low-density amorphous InGaZnO4 (4.75 g/cm³), O atom (bonded to 2 In and 1 Ga; 3.30 Å from the defect) at an O vacancy (charge +2; the missing O was bonded to 3 In; nearest metals In at 2.4 Å, In at 2.6 Å, In at 2.9 Å, Zn at 3.1 Å and In at 4.0 Å)
functional: r²SCAN
remark: such values missed their lab check; a learned potential made the glass
C_Q(¹⁷O): 5.43 MHz
electric field gradient asymmetry parameter: 0.54